{"formula": "zinc blende Al₀.₇₅Sc₀.₂₅N doped with Zr on 6.25% of cation sites, charge-compensated by cation vacancies on 2.08% of cation sites", "case": "stress-free, one quasi-random Al32Sc12Zr3N48 cell", "xc": "r²SCAN+rVV10", "V/N_cation [Å³]": 23.33}